Calculated properties

compound; theory; result
AgInO2(01-12) covered by RuSi(100); r2SCAN+rVV10 with HSE06 band edges; "valence band discontinuity ΔEv (positive if higher in RuSi) 1.36 eV; conduction band discontinuity ΔEc (positive if higher in RuSi) 0.442 eV"
Cu2WS4(001) covered by TlInS2(10-10); r2SCAN+rVV10 with HSE06 band edges; "valence band discontinuity ΔEv (positive if higher in TlInS2) 1.44 eV; conduction band discontinuity ΔEc (positive if higher in TlInS2) -0.0741 eV"